Computed values

We ran RPBE ΔSCF on r2SCAN+rVV10 geometries on a W atom (in Cl3W; bonded to 3 Cl, and to 4 Ru of the surface) of the adsorbed product of the step WCl4* → WCl3* + Cl* (earlier: WCl5 dissociates at its bond to Cl) on Ru(0001) (clean surface) (coverage 0.99 per nm²) (remark: not checked against measurements; the product may have lower forms; less sure for a transition metal in a compound) and found that its XPS chemical shift of W 4f7/2 vs. W bonded to 6 F in WF₆(g) (adsorbate-free surface work function added) is -8.36 eV.
We ran ωB97M-V//ωB97X-D3(BJ) on gaseous CF2CFO (remark: not checked against measurements) and found that its adiabatic electron affinity (EA_a) is 2.03 eV.